Calculated properties

## orthorhombic AgInSe2(1 0 0) surface, 14.6 Å film
rMS-RPBEl results
theoretical energy band gap: 0.86 eV
measured: bulk AgInSe2 (I-42d): band gap = 1.18 eV

## Mo1 Si6 Zr2(0 0 1) surface (C222), 20.0 Å film
HSE06 results
work function Φ: 3.27 eV

## CaPt2In (P63/mmc), (10-10) surface, 11.8 Å film
r2SCAN results
work function Φ: 3.73 eV

## Ag1 Ga1 Zn1 (I4mm), In_Zn, 1 in 9
HSE06 results
density of states N(E) averaged over approximately E_F ± 0.4 eV: 0.218 states/eV per atom